Computed values

ordered CdSe₀.₅S₀.₅ (space group Pmn2₁, No. 31) / revPBE+D3 (remark: doubtful: it includes the strain energy of another functional's geometry) / formation energy -0.68 eV atom⁻¹
ordered NbSe₁.₅Te₀.₅ (space group P3m1, No. 156), at a (0001) biaxial strain of +1% / PBE+D3(BJ) (remark: doubtful) / average DOS within approximately ±0.4 eV of the Fermi level 0.733 states/eV per atom